Simulation summary

Calculations on a free-standing rock-salt (Fm-3m) MgO(100) slab with 8 cation layers (2 by 2 cell, each surface having taken up 4 H$_2$O for every 35 Å²) with r2SCAN+rVV10 (remark: not checked against measurements) yield a surface stress along the cell's 5.92 Å edge (positive if tensile) of 1.35 N/m, a surface stress perpendicular to the cell's 5.92 Å edge (positive if tensile) of 1.35 N/m and a magnitude of the shear surface stress along the cell's 5.92 Å edge of 0.00 N/m.